Simulation summary

Q: What does BEEF-vdW give for a (100)-oriented ZrPd2Al5 surface (I4/mmm) (8.2 Å film)?
A: The vacuum work function is 4.68 eV.

Q: What does r2SCAN give for BaY3Ru (P63/mmc)?
A: The average volume per atom is 33.9 A^3/atom.

Q: What does PBEsol give for O incorporated on the N sublattice (O_N) in V3Ga2N (P4_132) (1 in 4)?
A: The density of electronic states g(E) within roughly 0.4 eV on either side of the Fermi level is 0.690 states/eV per atom.

Task: estimate the PET-OMat-S (machine-learned potential) result for ScFe4As2 (P4_2/mnm).
Answer: Hill shear modulus 68.85 GPa, E_Hill 170.8 GPa, elastic constant C11 157.4 GPa, elastic constant C12 75.84 GPa, elastic constant C13 78.21 GPa and elastic constant C33 220.6 GPa

Task: estimate the r²SCAN+D3(BJ)-ATM result for a (11-20)-oriented CaSnTeO6 surface (P312) (7.9 Å film).
Answer: computed direct band gap 2.068 eV

Q: What does r2SCAN give for the (010) surface of Ba2CaWO6 (C2/m) (11.8 Å film)?
A: The mean nearest-neighbour (NN) spacing is 2.118 Å, the geometric slab thickness excluding atomic radii is 11.27 Å and the minimum interatomic distance is 1.813 Å.

Task: estimate the PET-OMat-S (machine-learned potential) result for FeCo4Si3 (Cmmm).
Answer: bulk modulus B 199 GPa

Task: estimate the PET-MAD-S 1.6 (machine-learned potential) result for TaAs2 (C2/m).
Answer: average volume per atom 18.1 A^3/atom

Q: What does HSE06+D3(BJ) give for MoV4SSe9 (R3m)?
A: The largest single-site spin moment (m_max) is 1.348 Bohr magnetons.

Task: estimate the PBEsol result for a (001)-oriented MnFe2Pt8 surface (C2/m) (11.8 Å film).
Answer: magnetization M 1.11 Bohr magnetons per atom

Q: What does LDA give for YNp3H8 (Pm-3m)?
A: The ΔE_f is -0.21 eV per atom.

Q: What does PBEsol give for Y2Se2Te (Immm)?
A: The electron effective mass is 0.35 m_e.

Q: What does r²SCAN+SOC give for a neutral Si vacancy defect (Vac_Si) (site 3 of 6) in Sn2Si6C7Ge (Cm) (32-atom cell) (remark: doubtful: the cell, or its vacuum, may be too small for this result)?
A: The density of electronic states g(E) within roughly 0.4 eV on either side of the Fermi level is 0.199 states/eV per atom.

Q: What does TASK give for a (11-20)-oriented slab of CdInPSe (about 8 Å thick (on the ordered crystal's own axes))?
A: The E_vac − E_VBM is 5.77 eV.

Task: estimate the r²SCAN+rVV10 result for the (101) surface of ScAlN2 (P4/nmm) (11.5 Å film).
Answer: electron affinity (EA) 2.84 eV

Task: estimate the HSE06 result for the (001) surface of LaSn (Cmcm) (13.2 Å film).
Answer: vacuum work function 3.10 eV

Task: estimate the HSE06 result for a (111)-oriented Tl2ReCl6 surface (Fm-3m) (5.6 Å film) (remark: not the ground state).
Answer: computed bandgap energy 2.75 eV

Q: What does PET-MAD-S 1.6 (machine-learned potential) give for Ge incorporated on the Si sublattice (Ge_Si) in SrAl3Si (I4mm) (1 in 5)?
A: The substitution energy is -0.23 eV.

Q: What does r2SCAN give for MgRuIn2 (Cmcm)?
A: The density of electronic states g(E) within roughly 0.2 eV on either side of the Fermi level is 0.277 states/eV per atom.

Q: What does SCAN give for a freestanding sheet of TaO2I (Cmcm) (1 layer)?
A: The E_vac − E_VBM is 5.77 eV.

Task: estimate the r2SCAN result for a neutral In vacancy defect (Vac_In) (site 2 of 3) in Rh5In7 (I4mm) (36-atom cell).
Answer: avg. 1NN radial relaxation around the defect (+ outward, − inward) -0.055 Å and largest displacement of a host atom 0.189 Å

Task: estimate the HSE06 result for the (11-20) surface of Pt2Cu3Al2 (R3m) (4.1 Å film).
Answer: vacuum work function 4.61 eV

Q: What does MS2 give for Nb12BiSb3 (Fm-3) (remark: doubtful: it includes the strain energy of another functional's geometry)?
A: The enthalpy of mixing ΔH_mix from the Pm-3n end members Nb3Bi and Nb3Sb is 0.482 meV per atom.

Q: What does PET-OMAD-S (machine-learned potential) give for the (111) surface of Zr3Sn (Pm-3m) (10.2 Å film)?
A: The surface energy γ is 1.49 J m⁻².